Calculated properties

r2SCAN gives AsCuGeTe [C2/m] a density of 5.73 g/cm³, an energy above competing phases of 60 meV/atom, a cohesive energy of 3.27 eV/atom and a states at Fermi level of 0.27 per eV per atom.

r2SCAN predicts that a V_{O} (q = 0) center in LuNbO₆Sr₂ [P2₁/c] has a change of the net moment by a vacancy of 0.00 μB.

r2SCAN gives B₈CsF₃₂LiMg₃ [P1̄] a bulk modulus of 5 GPa.

r2SCAN predicts that a V_{Co} (q = 0) center in Al₃₂Co₁₅Zr₁₂ [P4/mmm] has a change of the net moment by a vacancy of 5.74 μB.

r2SCAN predicts that Sn₄Ti₅ [P6₃/mcm] has a formation energy of -0.38 eV per atom.

r2SCAN predicts that Er₂O₇Pd₂ pyrochlore has a volume of 11.6 Å³ per atom.

r2SCAN predicts that Ba₂CsNb₂O₁₀Ta [P4/mmm] has a net magnetic moment of 0.00 μB per atom.

r2SCAN predicts that AgB₂₄Co₃₅Y₁₂ [Cmmm] (remark: the magnetic order is undecided) has a net magnetic moment of 0.01 μB per atom.

r2SCAN+rVV10 predicts that 1T-zirconium disulfide has a binding energy of a hydrogen-like donor of 32.0 meV, an orbital radius of a hydrogen-like donor of 9.9 Å and a static permittivity that screens a point charge of 23.7.

r2SCAN predicts that CoCuGa₂Y₂ [Pmc2₁] has a net magnetic moment of 0.00 μB per atom.

r2SCAN+rVV10 predicts that AgIn2AsSe2 [I-4m2] has a volume of 27.8 Å³ per atom.

r2SCAN+rVV10 predicts that ordered Hg₀.₅Cd₀.₅F₂(102) surface [P4/mmm] has a surface energy of 0.74 J/m².